First-principles data

1. AlI3 (space group P2_1/c): RPBE//rev-vdW-DF2 (remark: not checked against measurements) heat of formation at 298 K from solid aluminum and I2 gas at 1 bar, with harmonic phonons -0.672 eV atom⁻¹
2. amorphous InGaZnO4 of low density (5.53 g/cm³), O atom (bonded to 1 In, 1 Ga and 1 Zn; 2.96 Å from the defect) at interstitial H (charge -1; as H on metal; nearest metals Zn at 1.6 Å, Ga at 2.0 Å, Zn at 3.0 Å, Zn at 3.1 Å and In at 3.2 Å): r²SCAN (remark: such values missed their lab check; a learned potential made the glass; usually not the lowest form at this charge) ¹⁷O quadrupolar coupling constant C_Q 5.04 MHz, η (EFG) 0.63
3. aniline adsorbed on bare Mo(110), coverage 0.89 per nm², intact: vdW-DF2 (remark: the same calculation in r2SCAN+rVV10 missed its lab check) binding energy to the surface (negative if bound) -1.31 eV
4. Ni2Al3 (space group P-3m1), vacancy on the Al sublattice, 1a sublattice of Al: r2SCAN + defect scattering theory (remark: not checked against measurements) average residual resistivity per at.% over crystal directions, dilute limit 16.3 μΩ cm per at.%, specific residual resistivity along the a axis (dilute limit) 15.0 μΩ cm per at.%, Δρ_0,c per at.% in the dilute limit 19.1 μΩ cm per at.%